Ga4SbP3 (space group P63mc)
functional: GGA-PBEsol
volume: 22.0 Å³ per atom

CuSiP2 (space group I-42d)
functional: r²SCAN
density of states within about 0.2 eV of the Fermi level: 0.542 states/eV per atom

SnZn<sub>4</sub>Se<sub>5</sub> (space group I4/mmm, #139)
functional: GGA-PBEsol
formation energy: -0.38 eV per atom

WRuCoAl (space group Pmmm)
functional: r²SCAN
density of states within about 0.2 eV of the Fermi level: 0.302 states/eV per atom
mean Fermi velocity: 5.487 10⁵ m/s
spin polarisation near the Fermi level: 48.96 %
shear modulus (Hill average): 118.2 GPa
Young's modulus (Hill average): 305.4 GPa
largest spin moment on one atom: 1.538 μB

Cu<sub>2</sub>HfP<sub>2</sub> (space group P-3m1, #164)
functional: r²SCAN
volume: 15.2 Å³ per atom

SrPbPCl (space group Pmm2)
functional: rVV10
remark: doubtful
mean electron effective mass: 0.73 electron masses

Pb<sub>2</sub>TiSiO<sub>6</sub> (space group P4/mmm, #123)
functional: r²SCAN
volume: 11.3 Å³ per atom

FeCo<sub>2</sub>S<sub>4</sub> (space group C2/m, #12)
functional: SevenNet-l3i5 (machine-learned potential)
lowest optical phonon at the zone centre (negative if imaginary): 105.6 cm⁻¹

ordered CuI<sub>0.75</sub>Cl<sub>0.25</sub> (space group P-43m, #215), -1.5% biaxial strain in the (001) plane
functional: r²SCAN
volume: 25.0 Å³ per atom

Co7Ni3 (space group C2/m)
functional: MACE-MPA-0 (machine-learned potential)
volume: 10.9 Å³ per atom

La<sub>4</sub>Au<sub>3</sub>Ge (space group Pmm2, #25)
functional: HSE
formation energy: -0.84 eV per atom

ordered PbMgS<sub>0.5</sub>Se<sub>1.5</sub> (space group P4mm, #99), +1.5% biaxial strain in the (110) plane
functional: LDA
remark: doubtful
mean electron effective mass: 0.25 electron masses

Pb3Cd2S2Te3 (space group Cm)
functional: GW (G0W0 from r2SCAN)
theoretical band gap: 0.74 eV

SnTe<sub>2</sub> (space group I4/mcm, #140)
functional: LDA
density of states within about 0.2 eV of the Fermi level: 0.224 states/eV per atom
shear modulus (Hill average): 14.66 GPa
Young's modulus (Hill average): 39.97 GPa
elastic constant C11: 69.72 GPa
elastic constant C12: 59.92 GPa
elastic constant C13: 35.36 GPa

CaBF<sub>5</sub> (space group Pmn2<sub>1</sub>, #31)
functional: r²SCAN
mean electron effective mass: 0.78 electron masses

Fe<sub>2</sub>CoAlC (space group P4/mmm, #123)
functional: r²SCAN
remark: doubtful
bulk modulus: 189 GPa